First-principles data

Formula  Symmetry  Method  Spin polarisation in the vicinity of the Fermi level [%]  Largest local magnetic moment (spin contribution) [μ_B]
SrMoF6  R-3  GAM  100  1.769